formula  system  theory  interatomic distance r(Ti-O) for the bond to the departing group [Å]
the intermediate in the aqueous cleavage of the Ti-O bond of Ti(OH)3-OTi(OH)3 (a cluster model of TiO2) by H3PO4  4 further explicit waters, etchant at 1 mol/L, a path on which the metal first binds the new group; at this point: with the bond whole and a new group other than water on the metal  B3LYP-D4/C-PCM  1.855